Computed values

crystal	space group	system	functional	calculated band gap [eV]	observed
GaAl3P2Sb2	R3m, no. 160	-	PBE	0.00	-
In4TeSSe2	Cm, no. 8	2D form, 2 monolayers	HSE06@PBE	1.53	-
In2GaAlP4	Cm, no. 8	(010)-oriented surface, 10.0-Å-thick slab	PBEsol	1.37	bulk Al0.25Ga0.25In0.5P (alloy, F-43m): band gap 2.25 eV (disordered alloy, at direct-indirect crossover composition)
MoV3O8	Cm, no. 8	-	PBE	0.00	-